Calculated properties

## reaction Al(CH2CHCH2)(N(CH3)2)* → Al(N(CH3)2)* + CH2CHCH2* on Al-terminated NiAl(100)
harmonic transition-state theory on RPBE//rev-vdW-DF2 results
log₁₀ of the forward rate constant k_f (s⁻¹) at 200 °C: 4.7
log₁₀ of the forward rate constant k_f (s⁻¹) at 300 °C: 6.2
log₁₀ of the forward rate constant k_f (s⁻¹) at 400 °C: 7.2
300 °C reverse rate constant per site at unit coverages, log10(k/s⁻¹): 2.4

## dissociation of adsorbed Si3H8 into adsorbed SiH3SiH2SiH2 and adsorbed H on the Si-terminated (011) surface of IrSi (b < a < c setting) precovered with 5.1 F per nm², in-plane cell area 1.57 nm²
harmonic transition-state theory on optB88-vdW//rev-vdW-DF2 results
remark: the same calculation in rev-vdW-DF2 missed its lab check on clean surfaces' barriers; an adsorbed state may be short-lived; it may split as it lands
log₁₀ of the forward rate constant k_f (s⁻¹) at 200 °C: 10.1
log₁₀ of the forward rate constant k_f (s⁻¹) at 300 °C: 10.5
log₁₀ of the forward rate constant k_f (s⁻¹) at 400 °C: 10.8

## the reaction Si2Cl6* → 2 SiCl3* on Ni/Si-terminated NiSi(111) precovered with 0.6 iPr-dad per nm², 1.54 nm² cell, iPr-dad: 1,4-diisopropyl-1,4-diazabutadiene
harmonic transition-state theory on r²SCAN+rVV10//rev-vdW-DF2 results
remark: the same calculation in rev-vdW-DF2 missed its lab check on clean surfaces' barriers; only an estimate, as no saddle converged; may be too fast, as any rise to the separated fragments isn't counted
log₁₀ of the forward rate constant k_f (s⁻¹) at 200 °C: 7.2
log₁₀ of the forward rate constant k_f (s⁻¹) at 300 °C: 8.1
log₁₀ of the forward rate constant k_f (s⁻¹) at 400 °C: 8.7
log10 of the reactive uptake coefficient at 300 °C, excluding site blocking by the layer: -3.4

## formation of Mo(C6H6)(CO)2* and CO* from Mo(C6H6)(CO)3* on molybdenum (110) precovered with C6H6 at an areal density of 1.7 × 10¹⁴ cm⁻², in-plane cell area 1.75 nm²
harmonic transition-state theory on rev-vdW-DF2 results
remark: this method missed its lab check on clean surfaces' barriers; the barrier may be too high, as the path starts above the reactants' lowest state; may be too fast, as any rise to the separated fragments isn't counted
log₁₀ of the forward rate constant k_f (s⁻¹) at 200 °C: 5.5
log₁₀ of the forward rate constant k_f (s⁻¹) at 300 °C: 6.8
log₁₀ of the forward rate constant k_f (s⁻¹) at 400 °C: 7.7
log10 of the reactive uptake coefficient at 300 °C, excluding site blocking by the layer: 0.0

## *CH3NH2 → *CH3NH + *H on Mo5Si3(110) (Si-terminated)
harmonic transition-state theory on rev-vdW-DF2 results
remark: this method missed its lab check on barriers
log₁₀ of the forward rate constant k_f (s⁻¹) at 200 °C: 5.7
log₁₀ of the forward rate constant k_f (s⁻¹) at 300 °C: 6.9
log₁₀ of the forward rate constant k_f (s⁻¹) at 400 °C: 7.7
300 °C reverse rate constant per site at unit coverages, log10(k/s⁻¹): -1.3
base-10 logarithm of the reactive sticking coefficient at 300 °C: -1.0

## the reaction SiHF3* → SiHF2* + F* on Si-terminated ZrSi2(021) (axes c < a < b)
harmonic transition-state theory on rev-vdW-DF2 results
remark: this method missed its lab check on barriers; DFT didn't follow the whole path
log₁₀ of the forward rate constant k_f (s⁻¹) at 200 °C: 6.9
log₁₀ of the forward rate constant k_f (s⁻¹) at 300 °C: 7.6
log₁₀ of the forward rate constant k_f (s⁻¹) at 400 °C: 8.1
300 °C reverse rate constant per site at unit coverages, log10(k/s⁻¹): 2.4
base-10 logarithm of the reactive sticking coefficient at 300 °C: -6.0

## reaction Ru(Me-amd)2(CO)2* → Ru(CH3NC(CH3)NCH2)(Me-amd)(CO)2* + H* on Ru/Si-terminated CsCl-type RuSi(110), Me-amd: N,N'-dimethylacetamidinate
harmonic transition-state theory on RPBE//rev-vdW-DF2 results
remark: the barrier may be too low, as DFT didn't follow the whole path; the reactant is unbound in this method, so this means little
log₁₀ of the forward rate constant k_f (s⁻¹) at 200 °C: -0.2
log₁₀ of the forward rate constant k_f (s⁻¹) at 300 °C: 1.9
log₁₀ of the forward rate constant k_f (s⁻¹) at 400 °C: 3.3

## dissociation of adsorbed SiH4 into adsorbed SiH3 and adsorbed H on the Si-terminated (011) surface of PtSi (b < a < c setting) precovered with 17.7 Pt per nm², in-plane cell area 1.58 nm²
harmonic transition-state theory on RPBE//rev-vdW-DF2 results
remark: an adsorbed state may be short-lived; it may split as it lands; the saddle has no imaginary mode on a rigid slab; the reactant is unbound in this method, so this means little
log₁₀ of the forward rate constant k_f (s⁻¹) at 200 °C: 10.5
log₁₀ of the forward rate constant k_f (s⁻¹) at 300 °C: 10.7
log₁₀ of the forward rate constant k_f (s⁻¹) at 400 °C: 10.8

## breakdown of CHCHCHCC already adsorbed on Hf/N-terminated HfN(100) into C2H2* and CHCC*
harmonic transition-state theory on r²SCAN+rVV10//rev-vdW-DF2 results
remark: the same calculation in rev-vdW-DF2 missed its lab check on barriers
log₁₀ of the forward rate constant k_f (s⁻¹) at 200 °C: 2.4
log₁₀ of the forward rate constant k_f (s⁻¹) at 300 °C: 4.2
log₁₀ of the forward rate constant k_f (s⁻¹) at 400 °C: 5.5
300 °C reverse rate constant per site at unit coverages, log10(k/s⁻¹): 8.9

## SiH3Cl* → SiH3* + Cl* on Si-terminated tetragonal MoSi2(112) with 8.1 Cl/nm² preadsorbed, in-plane cell area 1.24 nm²
harmonic transition-state theory on RPBE//rev-vdW-DF2 results
remark: the surface itself rearranges; the layer has a lower arrangement that the search missed; may include a further rebuilding of the surface; the reactant is unbound in this method, so this means little
log₁₀ of the forward rate constant k_f (s⁻¹) at 200 °C: -22.5
log₁₀ of the forward rate constant k_f (s⁻¹) at 300 °C: -16.6
log₁₀ of the forward rate constant k_f (s⁻¹) at 400 °C: -12.4

## reaction Ir(MeCp)(chd)* → Ir(chd)* + (MeCp)* on Ir(100), chd: 1,3-cyclohexadiene
harmonic transition-state theory on optB88-vdW//rev-vdW-DF2 results
remark: the same calculation in rev-vdW-DF2 missed its lab check on barriers; an adsorbate's ring lies on the surface, and has nearly left its metal
log₁₀ of the forward rate constant k_f (s⁻¹) at 200 °C: 7.3
log₁₀ of the forward rate constant k_f (s⁻¹) at 300 °C: 8.4
log₁₀ of the forward rate constant k_f (s⁻¹) at 400 °C: 9.2

## bond-breaking step that turns adsorbed CHCCHCHCHC into adsorbed CCHCHCHCC plus hydrogen adatom on Al/Ru-terminated RuAl(110)
harmonic transition-state theory on rev-vdW-DF2 results
remark: this method missed its lab check on barriers
log₁₀ of the forward rate constant k_f (s⁻¹) at 200 °C: 4.9
log₁₀ of the forward rate constant k_f (s⁻¹) at 300 °C: 6.5
log₁₀ of the forward rate constant k_f (s⁻¹) at 400 °C: 7.6
300 °C reverse rate constant per site at unit coverages, log10(k/s⁻¹): 7.1